Calculated properties

formula	symmetry	functional	remark	Zr₂S–Hf₂S mixing energy (P3̄m1 endmembers as reference) [meV per atom]
rhombohedral Hf₅ZrS₃	R3	AM05	doubtful: it includes the strain energy of another functional's geometry	1.259